compound	system	theory	Hirshfeld charge on the Se atom [e]	Hirshfeld charge on the methyl ligand [e]	Hirshfeld charge on the phenyl ligand [e]
gaseous SeMePh	name: methyl(phenyl)selenium	ωB97X-D3(BJ)	0.02	0.03	-0.05